DFT results

formula	case	functional	remark	result
reaction IrCp(CO)2* → Ir(CO)2* + (Cp)* on Ir(211) precovered with 7.7 CO per nm²	1.82 nm² of surface per periodic cell	optB88-vdW//rev-vdW-DF2	the same calculation in rev-vdW-DF2 missed its lab check on clean surfaces' barriers; an adsorbate's ring lies on the surface, and has nearly left its metal; an adsorbed state may be short-lived; the saddle has no imaginary mode on a rigid slab	activation energy from the adsorbed reactant 0.07 eV
non-crystalline In<sub>2</sub>O<sub>3</sub>	In atom (with a share of the trapped electrons; neighbours O at 2.15, 2.18, 2.19 and 2.32 Å; nearest metal In at 2.88 Å; 2.01 Å from the defect) at an O vacancy (charge 0; the missing O was bonded to 3 In; nearest metals In at 1.8 Å, In at 2.0 Å, In at 2.6 Å, In at 3.5 Å and In at 3.8 Å)	r²SCAN ΔSCF	not checked against measurements; a learned potential made the glass; the structure isn't a minimum in HSE06	ΔBE(In 3d) relative to the In mean in the defect-free film -0.10 eV